Co₂Rh₅Pt₂ (No. 12) by r²SCAN => Drude plasma frequency 4.61 eV, √⟨v_F²⟩ 3.36 ×10⁵ m/s, ρλ 8.91 ×10⁻¹⁶ Ω m², min. plasma freq. 4.15 eV, plasma frequency along the direction where it is highest 5.01 eV, figure of merit ρλ along the optimal transport axis 7.94 ×10⁻¹⁶ Ω m²
Y₂RuAl₃ (No. 166) by r²SCAN => Drude plasma frequency 4.00 eV, √⟨v_F²⟩ 4.26 ×10⁵ m/s, ρλ 13.8 ×10⁻¹⁶ Ω m², min. plasma freq. 3.90 eV, plasma frequency along the direction where it is highest 4.05 eV, figure of merit ρλ along the optimal transport axis 13.7 ×10⁻¹⁶ Ω m²
Y₂Ni₄IrAs₃ (No. 115) by r²SCAN => Drude plasma frequency 3.33 eV, √⟨v_F²⟩ 2.92 ×10⁵ m/s, ρλ 14.5 ×10⁻¹⁶ Ω m², min. plasma freq. 1.31 eV, plasma frequency along the direction where it is highest 3.97 eV, figure of merit ρλ along the optimal transport axis 10.6 ×10⁻¹⁶ Ω m²
Ba₅Si₆ (No. 65) by r²SCAN => Drude plasma frequency 2.30 eV, √⟨v_F²⟩ 3.54 ×10⁵ m/s, ρλ 39.0 ×10⁻¹⁶ Ω m², min. plasma freq. 1.15 eV, plasma frequency along the direction where it is highest 3.35 eV, figure of merit ρλ along the optimal transport axis 19.5 ×10⁻¹⁶ Ω m²
KHf2Te4 (C2/m) by r²SCAN+rVV10 => Drude plasma frequency 2.76 eV, √⟨v_F²⟩ 5.27 ×10⁵ m/s, ρλ 34.6 ×10⁻¹⁶ Ω m², min. plasma freq. 0.28 eV, plasma frequency along the direction where it is highest 3.46 eV, figure of merit ρλ along the optimal transport axis 21.9 ×10⁻¹⁶ Ω m²
MgIn₆Sn (No. 123) by r²SCAN => Drude plasma frequency 8.42 eV, √⟨v_F²⟩ 12.4 ×10⁵ m/s, ρλ 9.06 ×10⁻¹⁶ Ω m², min. plasma freq. 8.38 eV, plasma frequency along the direction where it is highest 8.44 eV, figure of merit ρλ along the optimal transport axis 8.97 ×10⁻¹⁶ Ω m²
Sr₂CuZnO₂Se₂ (No. 156) by r²SCAN => Drude plasma frequency 1.81 eV, √⟨v_F²⟩ 2.84 ×10⁵ m/s, ρλ 45.2 ×10⁻¹⁶ Ω m², min. plasma freq. 0.12 eV, plasma frequency along the direction where it is highest 2.21 eV, figure of merit ρλ along the optimal transport axis 30.2 ×10⁻¹⁶ Ω m²
La₂AgC₂ (No. 15) by r²SCAN => Drude plasma frequency 2.39 eV, √⟨v_F²⟩ 2.97 ×10⁵ m/s, ρλ 27.2 ×10⁻¹⁶ Ω m², min. plasma freq. 1.76 eV, plasma frequency along the direction where it is highest 2.80 eV, figure of merit ρλ along the optimal transport axis 19.5 ×10⁻¹⁶ Ω m²